DFT results

Compound  Space group  Case  Functional  Result
ordered In1.5Al0.5O3  R-3, no. 148  -  a search for hops corrected in HSE06 (with a learned potential, which alone relaxed some or all structures)  migration barrier for interstitial Cu along the easiest path, by HSE06 0.738 eV
YTiSbO6  P-31c  -  r²SCAN  density 5.23 g/cm³; energy above competing phases 19 meV/atom; cohesive energy 5.97 eV/atom
MnFe6Co5  Cmmm, no. 65  B_i  r²SCAN  binding energy of one added B atom -1.16 eV; volume that one added B atom takes up 7.5 Å³; change of the cell's net moment with one B atom added -1.29 μB
Zr8Nb7MoC16  P-1, no. 2  -  r²SCAN  shear modulus 196 GPa; Young's modulus 475 GPa
anti-CdI2-type Ti2O  P-3m1  (0001) surface  r²SCAN  work function 4.5 eV
BaGa2Si2O8  C2/c, no. 15  -  r²SCAN  theoretical band gap 4.8 eV
CsLuMgTe3  Cmcm  -  r²SCAN  net moment 0.0 μB/atom
Y16PdAl15O48  P-1, no. 2  -  GGA-PBEsol  volume 10 Å³/atom
CeCu2Si(131) surface  Cmcm, no. 63  -  r²SCAN  adsorption energy of H2O by r2SCAN -0.86 eV; adsorption energy of NH3 by r2SCAN -0.87 eV; adsorption energy of H2O less that of NH3 by r2SCAN 0.010 eV
TbGa3(BO3)4  R32, no. 155  -  r²SCAN  volume 10 Å³/atom
CdRuTe4  P2/m, no. 10  -  r²SCAN  bulk modulus 37 GPa
Ba2LaBiO6  C2/m  -  r2SCAN+rVV10  volume 17 Å³/atom
Ti2Be3Zn(21-30) surface  P6_3/mmc, no. 194  -  r²SCAN  surface energy 2.5 J/m2
GeS2  C2/c, no. 15  -  HSE  theoretical least direct gap 2.84 eV
ZrTa5C6  C2/m, no. 12  dilute-limit Ne incorporation  r²SCAN  heat of solution of Ne on C's site 5.42 eV; heat of solution of Ne on C's site at saturation 5.42 eV; change of volume by one atom of Ne on C's site 9.3 Å³
Ga3AsTe3  Cm, no. 8  -  r2SCAN+rVV10  shear modulus 27 GPa; Young's modulus 67 GPa